Calculations on SiH3N(CH3)2* → N(CH3)2* + SiH3* on Si-terminated NbSi2(10-12) with 7.8 CH3 nm⁻² preadsorbed (periodic surface cell of 1.53 square nanometres) with rev-vdW-DF2 (remark: the saddle has no imaginary mode on a rigid slab; the surface itself rearranges; the layer rearranges into a higher form than its reference, and a lower one may exist; may include a further rebuilding of the surface) yield a N-Si bond length in the transition state (breaking bond) of 2.32 Å, a net adsorbate charge at the transition state from Bader analysis of -1.06 e and a ΔE_ZPE‡ for the forward reaction of 0.00 eV.
Calculations on SiH3N(CH3)2* → N(CH3)2* + SiH3* on Si-terminated CoSi2(111) with 1.8 PF3 nm⁻² preadsorbed (periodic surface cell of 1.12 square nanometres) with rev-vdW-DF2 (remark: a lower path may have been missed) yield a N-Si bond length in the transition state (breaking bond) of 1.98 Å, an abs(ν_imag) at the TS, rigid slab of 169 cm⁻¹, a net adsorbate charge at the transition state from Bader analysis of -0.20 e and a ΔE_ZPE‡ for the forward reaction of -0.03 eV.